r2SCAN predicts that the (334) symmetrical tilt grain boundary with a Σ17 misorientation about [1-10] in face-centred cubic silver (remark: not checked against measurements; a lower structure may exist; the cut leaves faces that lie above the crystal's plain ones; may depend on the cell's size) has a work of separation of 1.74 J/m².
PBEsol gives the symmetrical tilt grain boundary (11-23)[1-100] in hcp rhenium (remark: not checked against measurements) a work of separation of 6.30 J/m².
PBEsol gives the bcc Mo(110)/H (3.6 atoms/nm²)/bcc Mo(110) interface (stack order bottom → top, close-packed rows ∥) (remark: the same calculation in r2SCAN missed its lab check; an idealized interface) a work of separation (at the weakest cut) of 5.50 J/m².
r2SCAN gives the CsCl-type NiAl(110)/6.9 S atoms per nm²/CsCl-type NiAl(110) junction (stack order bottom → top, close-packed rows ∥) (remark: this method missed its lab check; an idealized interface) a work of separation (at the weakest cut) of 1.09 J/m².
RPBE gives the symmetrical tilt grain boundary (22-41)[1-100] in hcp titanium (remark: not checked against measurements; the work of separation may be too high; may not be converged; may depend on the cell's size) a work of separation of 3.07 J/m².
RPBE predicts that the Σ5 (210)[001] symmetric tilt grain boundary in CsCl-type IrAl (remark: not checked against measurements) has a work of separation of 2.88 J/m².
RPBE predicts that the Rh/C/Rh sandwich with fcc (111) leads and an C coverage of 12.4 atoms/nm² (bottom-up stacking order, aligned close-packed rows, the two electrodes twinned with respect to each other) (remark: the same calculation in r2SCAN missed its lab check; an idealized interface; a lower structure may exist) has a work of separation (at the weakest cut) of 2.87 J/m².
r2SCAN predicts that the Σ13 (111) twist grain boundary in fcc Ir (remark: not checked against measurements) has a work of separation of 4.16 J/m².
PBEsol gives the Cu/Cl/Cu sandwich with fcc (111) leads and an Cl coverage of 7.5 atoms/nm² (aligned leads with parallel close-packed rows, layers given bottom to top) (remark: the same calculation in r2SCAN missed its lab check; an idealized interface) a work of separation (at the weakest cut) of 0.26 J/m².
r2SCAN predicts that the B20 CoSi(001) / 7.8 F atoms per nm² / B20 CoSi(001) junction (listed from the bottom up, close-packed rows parallel) (remark: this method missed its lab check; an idealized interface; the parted faces rebuild) has a work of separation (at the weakest cut) of 0.68 J/m².
PBEsol predicts that the Σ11 (77-1)/(-5-57)[1-10] asymmetric tilt grain boundary in diamond-cubic Si (remark: not checked against measurements; a lower structure may exist; may depend on the cell's size) has a work of separation of 2.42 J/m².
RPBE gives the (33-61) TB in WC-type TaN (remark: not checked against measurements; the cut leaves faces that lie above the crystal's plain ones) a work of separation of 3.40 J/m².